First-principles data

beta-Si3N4, Li substitutional on Si / r2SCAN with HSE06 band edges (remark: a charge may not be stable; the carriers may be the host's own) / highest stable charge: 3 e
3R-MoS2 (space group R3m), Sb substitutional on S, on the 3a site with 3 Mo neighbours at a mean 2.40 Å / r2SCAN+rVV10 with HSE06 band edges (remark: this method missed its lab check) / highest stable charge: 0.00 e / lowest stable charge: -1 e
monoclinic As2Se3 (space group P2_1/c), Ga substitutional on As, on the 4e site with 3 Se neighbours at a mean 2.42 Å / DD-RSH-CAM (remark: a further charge may be stable; a charge may not be stable) / highest stable charge: 0.00 e
rocksalt MgO, F in an interstitial position / DD-RSH-CAM (remark: a lower state may be missing; the guest may have taken a host atom's site; a further charge may be stable; this method missed its lab check) / highest stable charge: 1 e
HfZrO4 (space group P21), interstitial Na, an ordered alloy / r2SCAN with HSE06 band edges (remark: the carriers may be the host's own; a lower state may be missing; a further charge may be stable) / highest stable charge: 1 e / lowest stable charge: 0.00 e
cubic SrTiO3 (space group Pm-3m), Zn in an interstitial position / r2SCAN with HSE06 band edges (remark: a further charge may be stable; a lower state may be missing) / highest stable charge: 2 e / lowest stable charge: 0.00 e